At the HSE level, N on the O site paired with N on the O site in α-quartz germania in P3_121 (charge +1, spin 1/2, about C1 symmetry, nucleus: N with 1 N at 1.35 Å and 2 Ge at 1.92 to 1.96 Å, part of the defect, 1.35 Å from the atom with the most spin) shows a principal component of A(¹⁴N) with the smallest absolute value of 1.48 MHz, an intermediate-magnitude principal value of the ¹⁴N hyperfine tensor of 2.21 MHz, a largest-magnitude principal value of the ¹⁴N hyperfine tensor of 73.8 MHz and a core-polarization contribution to the ¹⁴N isotropic hyperfine coupling constant of -24.0 MHz.

At the HSE level, Cd on Mg's site in rutile MgF2 in P42/mnm (remark: this charge state isn't settled) shows a r_min(Cd–F), charge state q = -2 of 2.43 Å and a distance of the Cd atom from the lattice site, charge -2 of 0.84 Å.

At the HSE06-D3(BJ)//r²SCAN+rVV10 with a CCSD(T) cluster correction level, the etch step (*O)3Si(NH2) + HF(g) + H2O(g) → (*O)2SiF(NH2) + *OH + H2O(g) (HF breaking the Si-O back bond, with H2O as the proton's relay) on α-cristobalite SiO2(101) with 4.9 NH2 per nm² (1.63 nm² cell) (remark: not checked against measurements; a better way to the gas may need less; the surface is metastable, as it has a lower form) shows a desorption energy E_des of the volatile product of 0.60 eV.

At the PW6B95-D3(BJ)//ωB97X-D3(BJ) level, the gas-phase protolysis SiH3N(CH3)2 + CH3SH → SiH3SCH3 + HN(CH3)2 shows a heat of reaction ΔH at 298 K of -6.2 kJ/mol.

According to r²SCAN, Mg on the B site paired with C on the B site in c-boron nitride (charge 0, Cs symmetry) has a length of the shortest C–N bond at the defect center of 1.431 Å and a net spin magnetic moment of 0 Bohr magnetons.

At the PBEsol ΔSCF on r²SCAN+rVV10 geometries level, a surface Zn atom (bonded to 3 O, and to O of the adsorbate; 1.2 Å below the adsorbate-free surface's top heavy atom) beside the adsorbed product of the step O-Sn(OMe)3* + H2O → O-Sn(OH)(OMe)2* + MeOH (earlier: Sn(OMe)4 monomer binds at O-H and loses OMe as MeOH) on hydroxylated wurtzite ZnO(0001), with 5.6 bridging OH per nm² (coverage 0.92 per nm²) (remark: its lab check passed, but had no case like this; the slab has an unscreened polarization field; the slab's own field lowers the top's lines by roughly 0.2 eV against the substrate's; the product may have lower forms) shows a Zn 2p3/2 binding energy shift relative to the substrate peak of 0.22 eV.

At the RPBE//rev-vdW-DF2 level, the reaction NiCp(NO)* → Ni(NO)* + (Cp)* on Si-terminated NiSi2(111) precovered with 7.8 H per nm² (1.15 nm² cell) (remark: the layer rearranges into a higher form than its reference, and a lower one may exist; the path may rise further; only an estimate, as no saddle converged) shows a transition-state energy referenced to the vapor-phase reactant of 2.42 eV.

At the r²SCAN level, intergranular diffusion of C along the Σ13 (510)[001] symmetric tilt grain boundary of bcc Mo (remark: this method missed its lab check) shows an E_seg relative to the most stable bulk Mo site (negative = bound) of -2.65 eV.

According to HSE, the O vacancy in wurtzite beryllium oxide in P6_3mc (net spin 0 μB at charge +2 and 1 μB at charge +1) (remark: such energies were too low in their lab check) has a vertical PL energy, conduction band electron captured by the defect at q = +2 of 3.49 eV, a Franck-Condon photoionization energy for electron release from charge +1 of 7.57 eV, a vertical luminescence energy for valence-band hole capture, initial defect charge +1 of 1.99 eV and a Franck-Condon photoionization energy for hole release from charge +2 of 6.08 eV.

At the r²SCAN+rVV10 level, monoclinic (P21/c) Hf0.5Zr0.5O2 with La on 6.25% and Gd on 6.25% of cation sites and compensating vacancies on 3.12% of O sites (stress-free, one quasi-random Hf14Zr14La2Gd2O62 cell) shows a Born effective charge Z* of La (average) of 4.26 e, a Born effective charge Z* of Hf (average) of 5.15 e, a Born effective charge Z* of Zr (average) of 5.19 e, a Born effective charge Z* of Gd (average) of 4.05 e and a Born effective charge Z* of O (average) of -2.60 e.

According to r²SCAN+rVV10, a surface Al atom (bonded to F and 4 O, and to Cl of the adsorbate; 1.9 Å below the adsorbate-free surface's top heavy atom) beside intact adsorbed Cl2 on amorphous Al2O3 with 7.2 F atoms/nm² (coverage 0.90 per nm²) (remark: one small patch, and a learned potential made the glass; the surface is metastable, as it has a lower form) has a bonded Al–F distance of 1.80 Å, a shortest Al–O bond length of 1.82 Å, a d_max(Al–O) of 1.97 Å and a d(Al–Cl_ads) of 2.63 Å.

According to HSE, zirconium on the silicon site near the interface of o-Hf0.5Zr0.5O2(100) on a-SiO2 (1.1 Å into the amorphous SiO2 from interface 1, at a site bonded to 4 O) (remark: one site in one model; a metastable level; this method missed its lab check) has a trap level Et(+1/0) referenced to EV of orthorhombic Hf0.5Zr0.5O2 of 0.73 eV, a (+1/0) thermodynamic charge transition level referenced to the conduction-band minimum of orthorhombic Hf0.5Zr0.5O2, positive downward of 4.84 eV, a +1/0 trap level above the valence band edge of amorphous SiO2 of 1.27 eV and a trap level (+1/0) below EC of a-SiO2 of 6.20 eV.

According to HSE06+D3(BJ), a (V_O + 2F) defect near the interface of amorphous HfO2 with a WS2 monolayer (1.1 Å into the amorphous HfO2 from interface 1) (remark: one site in one model) has a net spin moment of the cell at charge 0 of 0.00 Bohr magnetons.

According to r²SCAN molecular dynamics, one impact of a neutral 25 eV Ar atom on Ge(100)-(2×1) surface with all dimers doubly occupied by Cl (one per dimer atom) (incident along the normal, on a line that passes 0.90 Å from Cl 2.0 Å above the top and 0.65 Å from Ge at the top, slab at 0 K, depths below the host's highest atom, negative above it) (remark: one trajectory, not a mean) has a kinetic energy of the impinging particle at a simulation time of 37.5 fs of 8.67 eV, a kinetic energy of the impinging particle at a simulation time of 48.2 fs of 8.46 eV, a kinetic energy of the impinging particle at a simulation time of 70.5 fs of 6.04 eV, a kinetic energy of the impinging particle at a simulation time of 116.8 fs of 1.99 eV, a kinetic energy of the impinging particle at a simulation time of 137.2 fs of 1.92 eV and a kinetic energy of the impinging particle at a simulation time of 179.8 fs of 2.21 eV.

According to r²SCAN+rVV10, charge-compensated In-doped HfO2, space group Pbcn (No. 60), 6.25% cation-site doping, 1.56% of O sites vacant (clamped to the polar phase's (001) plane at 0% biaxial strain, in its own lowest orientation, one quasi-random Hf30In2O63 cell) has an average Bader charge per In atom of 1.99 e, an average Bader charge per Hf atom of 2.74 e and an average Bader charge per O atom of -1.37 e.

At the HSE level, an O vacancy in an m-ZrO2(010) stack contacted on both sides by TiN(001) electrodes (2.0 Å from the electrode's outer plane at interface 1, at a site bonded to 1 Ti + 2 Zr, 9.2×10¹³ per cm²) (remark: one site in one model; not checked against measurements) shows a scavenging energy to move this site's O into the electrode (negative if favourable) (on an inner site of the electrode's N in its middle plane, which is pushed towards the interface or into it) of 7.53 eV.

According to r²SCAN, a Ga interstitial defect in ditungsten carbide in P-31m has a Bader charge on Ga of 0.01 e, an atomic magnetic moment of gallium of 0 Bohr magnetons, a V_rel of 13.1 Å³, a nearest Ga–C separation of 2.28 Å and a nearest Ga–W separation of 2.45 Å.

At the ωB97M-V/SMD//B3LYP-D4 level, Si–N bond cleavage in Si(CH3)2(NH2)-NHSiH3 (a cluster model of SiCN) by H2PO4⁻ in aqueous solution (3 further explicit waters, etchant at 1 mol/L, associative path) (remark: this method missed its lab check; ωB97M-V's Si-N barriers are far below those from measured etch rates) shows a gas-phase electronic contribution to ΔG‡ at 25 °C of 76.0 kJ/mol, a solvation part of ΔG_act (continuum model, T = 25 °C) of -104.4 kJ/mol, a ZPE part of the Gibbs barrier (25 °C) of 14.7 kJ/mol, a thermal enthalpy term in the activation free energy at 25 °C of 0.0 kJ/mol and an entropic contribution (−TΔS‡) to the Gibbs free energy of activation at 25 °C of 54.0 kJ/mol.

At the GGA-PBEsol level, a single Al adatom on monolayer MoTe2 (remark: the same calculation in r2SCAN+rVV10 missed its lab check on barriers; the program warned about an electronic state) shows a lowest hopping diffusion barrier of 0.247 eV.

According to rev-vdW-DF2//r²SCAN+rVV10, AlEt3 adsorbed on bare monoclinic HfO2(001) (coverage 0.95 per nm², reacted: split into AlC4H10 (on Hf and O) and C2H5 (on Hf), 1 Al-C bond opened) (remark: not checked against measurements; counts from the monomer, though the vapour can be largely dimers; the surface is metastable, as it has a lower form; other products may be lower) has an adsorption energy with surface reaction, referenced to the gas-phase molecule (exothermic negative) of -3.05 eV.

According to r²SCAN, an O atom (bonded to 1 Ga and 2 Zn; 3.65 Å from the defect) at interstitial H (charge -1; as a hydroxyl; nearest metals Zn at 2.5 Å, Ga at 2.6 Å, Ga at 2.6 Å, Zn at 2.7 Å and Zn at 2.9 Å) in a-GaZnO (Ga:Zn = 1:1) (remark: such values missed their lab check; a learned potential made the glass; metals trap two of the electrons) has a ¹⁷O QCC (C_Q) of 5.29 MHz and an EFG tensor asymmetry of 0.23.

According to r²SCAN-D4/SMD//B3LYP-D4, Si–N bond cleavage by aqueous H2PO4⁻ in the silicon nitride cluster model Si(NH2)2(OH)-NH2 (3 further explicit waters, etchant at 1 mol/L, an alternative to the lowest path found, associative path) (remark: this method missed its lab check; ωB97M-V's Si-N barriers are far below those from measured etch rates) has a Gibbs free energy barrier at 25 °C (largest rise from the reactants or any preceding minimum) of 33.2 kJ/mol.

According to r²SCAN-D4//ωB97X-D3(BJ), the gas-phase dissociative ionization e⁻ + TiCl4(thf) → TiCl4 + THF⁺ + 2 e⁻ (thf: tetrahydrofuran) (remark: not checked against measurements) has an Eth (thermochemical, 0 K) of 9.49 eV.

According to ωB97M-V with measured sublimation enthalpies, the reaction Cu(P(CH3)3)Cp(g) + 1/6 (CH3)3CNH2(g) → Cu(s) + CpH(g) + P(CH3)3(g) + 1/6 CH3CCH(g) + 1/6 HCN(g) (remark: this method missed its lab check) has a ΔH_rxn(298 K) of 0.56 eV.

At the r²SCAN level, a Zn atom (bonded to 4 O; 2.48 Å from the defect) at interstitial H (charge -1; as a hydroxyl; nearest metals Zn at 2.5 Å, In at 2.6 Å, Zn at 2.9 Å, In at 2.9 Å and Zn at 3.4 Å) in a-InGaZnO (In:Ga:Zn = 1:1:4) (remark: not checked against measurements; a learned potential made the glass; metals trap two of the electrons, and in HSE06 such forms are almost never as stable as charge +1; includes a lasting rearrangement of the glass; without the cell's charged background, about 0.2 eV higher per unit of positive charge; with the core hole its sign may differ) shows a ΔEB(Zn 1s, initial state) with respect to the pristine-film Zn average of 0.42 eV and a ΔEB(Zn 1s, initial state) with respect to the same site in the defect-free cell of -0.13 eV.

At the RPBE level, Ti substituting for W at the coincidence interface of tetragonal WSi2(110) with Si-terminated 3C-SiC(111) (one solute atom per 0.71 nm², matched at 4:9 surface cells, rotated by 0.2°, SiC strained by -1.7% and -2.5%) (remark: not checked against measurements; an idealized interface, with no sites tried inside the SiC) shows a segregation energy at the most stable site, relative to a substitutional site in bulk WSi2 (negative = favorable segregation) of -0.22 eV.

According to ωB97M-V//ωB97X-D3(BJ), dissociation of bis(trimethylsilyl)amide from TiCl3(hmds) in the gas phase (hmds: bis(trimethylsilyl)amido) (remark: not checked against measurements) has a bond dissociation energy D_0 of 3.57 eV.

At the r²SCAN on HSE06 geometries level, Ge on the Zr site paired with C on the O site in monoclinic zirconium dioxide (charge +1, spin 1/2, on the O site with 4 Zr at a mean 2.21 Å, about C1 symmetry, nucleus: Zr with 7 O at 2.02 to 2.33 Å, 3.24 Å from the atom with the most spin) (remark: this charge is never the stable one; the isotropic part is numerically unsure by about 3 MHz; the isotropic part lacks core polarization; in a test radical the isotropic part was over 25% off the all-electron value) shows an a_iso(⁹¹Zr) of -7.87 MHz.

At the r²SCAN level, As on Ga's site next to B on Ga's site in zinc-blende GaAs in F-43m (charge 0, Cs symmetry) shows a B–As separation averaged over 4 neighbours of the defect's boron atom (64-site supercell, single-k-point sampling) of 2.147 Å and a net spin magnetic moment of 0 Bohr magnetons.

According to PBEsol ΔSCF on r²SCAN+rVV10 geometries, a Cl atom (in Cl2MoO; bonded to Mo, and to Rh of the surface) of reacted MoOCl4 (split into Cl2MoO (on Rh) and 2 × Cl (on Rh)) on adsorbate-free Rh(111) (coverage 1.01 per nm²) (remark: its lab check passed, but had no case like this; other products may be lower) has a Cl 2p3/2 core-level binding energy (CLBE, Fermi-level reference, aligned to one measured peak) of 198.78 eV.

At the r²SCAN on HSE06 geometries level, C on Si's site next to Mg on Si's site in 4H-SiC in P63mc (4H polytype, charge +1, spin 3/2, on the hexagonal site of Si and the quasi-cubic site of Si, about Cs symmetry) (remark: such values missed their lab check; not corrected for spin contamination; values under 150 MHz may be the supercell's) shows a spin-spin dipolar zero-field splitting parameter D of 572 MHz and a magnitude of the spin-spin contribution to the fine-structure parameter E of 81 MHz.

At the r²SCAN+rVV10 level, an O atom (bonded to H and C; donating an H bond to F) of intact adsorbed HCOOH on fluorine-terminated anatase TiO2(101) (5.2 terminal F/nm², 5.2 bridging F/nm²) (coverage 0.86 per nm²) shows a bonded O–H distance of 0.99 Å, a bonded O–C distance of 1.30 Å, a H···acceptor distance of the hydrogen bond donated to F of 1.79 Å and a height relative to the topmost heavy atom of the surface before adsorption of 1.6 Å.